Calculated properties

Crystal & Symmetry & Case & Functional & Remark & Formation energy [eV atom⁻¹] \\
\hline
monoclinic HfSn2S6 & #12 & - & MACE-MPA-0+D3(BJ) (machine-learned potential) & - & -0.9 \\
tetragonal Rh4Al & #87 & - & PET-MAD-S 1.6 (machine-learned potential) & - & -0.4 \\
NiN2S2 & C2/m & - & r2SCAN+D3(BJ) & - & -0.2 \\
monoclinic Y4Lu4C3N & #12 & - & r2SCAN & - & -0.7 \\
V4SiSe8 & F-43m & - & PBEsol & - & -0.7 \\
ScGeSe3 & Cmc21 & - & HSE06 & doubtful: it includes the strain energy of another functional's geometry & -1.0 \\
tetragonal ScNiCu & #107 & - & PBEsol & - & -0.3 \\
tetragonal ScPd4Au3 & #139 & - & r2SCAN & - & -0.5 \\
monoclinic NaTaBr6 & #12 & - & LDA & doubtful: it includes the strain energy of another functional's geometry & -1.3 \\
rhombohedral Li2SrAg2P2 & #166 & - & PBEsol & - & -0.7 \\
monoclinic Sc4SbTe3S & #8 & - & PET-OMat-S (machine-learned potential) & - & -1.3 \\
monoclinic Ti6CN2O3 & #12 & - & MACE-MPA-0 (machine-learned potential) & - & -2.1 \\
monoclinic K2Na2Ag2SbBi & #6 & - & r2SCAN & - & -0.4 \\
rhombohedral PbSnO3 & #161 & - & HSE06 & - & -1.4 \\
monoclinic HfTa2Se6 & #12 & - & r2SCAN & doubtful: it includes the strain energy of another functional's geometry & -1.1 \\
ZrUS2Se2 & Pmn21 & - & MACE-MPA-0 (machine-learned potential) & - & -1.3 \\
monoclinic WReS2Se2 & #8 & sheet, 1L & LDA & - & -0.5 \\
tetragonal Cd2Hg2ZnTe5 & #119 & - & r2SCAN & - & -0.4 \\
monoclinic TiTa2C2 & #15 & - & vdW-DF2 & doubtful: it includes the strain energy of another functional's geometry & -0.6 \\
cubic Zr3Au2Al & #227 & - & HSE06 & doubtful: it includes the strain energy of another functional's geometry & -0.5 \\
cubic LiCu2Si & #225 & - & PBEsol & - & -0.3 \\
TlSbO4 & Cmmm & - & HSE06 & doubtful: it includes the strain energy of another functional's geometry & -1.1 \\
V4Mo & R-3m & - & HSE06 & doubtful: it includes the strain energy of another functional's geometry & -0.1 \\
monoclinic Au3Ag4 & #12 & - & HSE06 & doubtful: it includes the strain energy of another functional's geometry & 0.0 \\